{"formula": "Pb(PF6)Br", "sg": "P1", "xc": "r2SCAN", "magnitude of e²qQ/h at the Br site [MHz]": 173, "highest Br NQR frequency [MHz]": 87.4}
{"formula": "Sr₃ScSn₆", "sg": "R3̄c, rhombohedral", "xc": "r2SCAN", "magnitude of e²qQ/h at the Sc site [MHz]": 1.18, "highest Sc NQR frequency [MHz]": 0.253, "Sn-site Vzz [×10²¹ V/m²]": 10.6, "ηQ(Sn)": 0.48}
{"formula": "C7H7NO3S", "sg": "P-1", "xc": "r2SCAN+rVV10", "magnitude of e²qQ/h at the S site [MHz]": 31.4, "highest S NQR frequency [MHz]": 15.9}
{"formula": "Li₂Cu₂O(SO₄)₂", "sg": "P4₂/m, tetragonal", "xc": "r2SCAN+U", "magnitude of e²qQ/h at the S site [MHz]": 1.37, "highest S NQR frequency [MHz]": 0.777}
{"formula": "Ag₂CuMnO₄", "sg": "P2/m, monoclinic", "xc": "r2SCAN+U", "magnitude of e²qQ/h at the Mn site [MHz]": 67.6, "highest Mn NQR frequency [MHz]": 19.6}
{"formula": "NaAg₂CrBr₆", "sg": "R3, rhombohedral", "xc": "r2SCAN+U+rVV10", "magnitude of e²qQ/h at the Cr site [MHz]": 0.177, "highest Cr NQR frequency [MHz]": 0.088}
{"formula": "MgZnSnO₄", "sg": "Imma, orthorhombic", "xc": "r2SCAN", "magnitude of e²qQ/h at the Zn site [MHz]": 6.97, "highest Zn NQR frequency [MHz]": 1.91, "Sn-site Vzz [×10²¹ V/m²]": -10.1, "ηQ(Sn)": 0.57}
{"formula": "Sr₂Ag₃ZnIn₄", "sg": "P4̄m2, tetragonal", "xc": "r2SCAN", "magnitude of e²qQ/h at the Zn site [MHz]": 2.19, "highest Zn NQR frequency [MHz]": 0.658}